rhenium (Re) in P6₃/mmc, solute Co atoms by DFT-r2SCAN (remark: this method missed its lab check on differences between solutes) → equilibrium E_a for diffusion via vacancies, from the ground-state site 4.94 eV